## C₄H₁₀N₂O₂ [Pnma], -0.8% biaxial strain in the (100) plane
rVV10 results
hole mass (harmonic mean over directions): 3.170 m_e
energy relative to the unstrained cell: 0.155 meV/atom
mean in-plane stress, positive in tension: -0.325 GPa

## SnGe₃Se₃Te [Amm2]
vdW-DF-C09 results
remark: doubtful
hole mass (harmonic mean over directions): 0.116 m_e